First-principles data

formula & space group & functional & elastic constant C$_{33}$ [GPa] & elastic constant C$_{44}$ [GPa] & Hill-averaged Poisson ratio & aggregate compressional wave velocity V$_{P}$ [km/s] & transverse wave speed c$_{T}$ in a polycrystalline solid [km/s] & elastic-constant Debye temperature T$_{D}$ [K] \\
\hline
LiAu$_{3}$Lu$_{4}$ & No. 123 & GGA-PBEsol & 102.5 & 39.81 & 0.274 & 3.159 & 1.764 & 210.4 \\
TlPd$_{7}$ & No. 139 & GGA-PBEsol & 215.0 & 72.40 & 0.383 & 4.369 & 1.899 & 257.3 \\